DFT (LDA) gives tetragonal BiPd₆Zr (space group P4/mmm) a calculated bandgap of 0.00 eV.
HISS predicts that VTeS (space group P2/m) (spins ferromagnetic) has a calculated bandgap of 0.00 eV.